* aqueous conversion of [Y(OH)(H2O)7]²⁺ (dodecahedral, singlet) to [Y(OH)(H2O)5]²⁺ (octahedral, singlet), H₂O(l) used to balance the equation: LC-ωPBE-D3(BJ)/SMD//B3LYP-D4 with no outer waters (remark: not checked against measurements) standard Gibbs energy change at 25 °C -4.1 kJ/mol
* aqueous conversion of [Cu(NH2OH)(H2O)3]⁺ (roughly seesaw, singlet, ligand bound by 1 amine N, protonated at O on N) to [Cu(NH2OH)(H2O)]⁺ (linear, singlet, ligand bound by 1 amine N, protonated at O on N), balanced by liquid water; ligand, in any protonation state: hydroxylamine: r²SCAN-D4/SMD//B3LYP-D4 with no outer waters (remark: not checked against measurements) standard Gibbs energy change at 25 °C 3.8 kJ/mol
* aqueous conversion of [Pb(C2H6O7P2)(H2O)3] (roughly square pyramidal, singlet, ligand bound by 2 phosphoryl O, protonated at alcohol O and phosphoryl O ×2) to [Pb(C2H6O7P2)(H2O)2] (seesaw, singlet, ligand bound by 2 phosphoryl O, protonated at alcohol O and phosphoryl O ×2), balanced by liquid water; ligand, in any protonation state: 1-hydroxyethane-1,1-diphosphonate: PBE0-D3(BJ)/SMD//B3LYP-D4 with no outer waters (remark: not checked against measurements) standard Gibbs energy change at 25 °C -3.5 kJ/mol
* aqueous conversion of [Mg(OH)2(H2O)4] (distorted octahedral, singlet) to [Mg(OH)2(H2O)2] (tetrahedral, singlet), H₂O(l) used to balance the equation: LC-ωPBE-D3(BJ)/SMD//B3LYP-D4 with no outer waters (remark: not checked against measurements) standard Gibbs energy change at 25 °C -20.5 kJ/mol